{"formula": "tetragonal Al8As3N5", "sg": "I-4m2", "xc": "optB86b-vdW", "average DOS within approximately ±0.4 eV of the Fermi level [states/eV per atom]": 0.156}
{"formula": "monoclinic GaZnPdSr", "sg": "Cm", "xc": "DFT (LDA)", "computed electronic band gap [eV]": 0.00}
{"formula": "Nb2RuNi", "sg": "P4/mmm", "xc": "MS-PBEl", "average DOS within approximately ±0.2 eV of the Fermi level [states/eV per atom]": 0.862, "mean magnitude of the group velocity on the Fermi surface [10⁵ m/s]": 5.079}
{"formula": "rhombohedral Mg4Se3O5", "sg": "R3", "xc": "DFT (LDA)", "remark": "doubtful: it includes the strain energy of another functional's geometry", "E_form [eV/atom]": -1.50}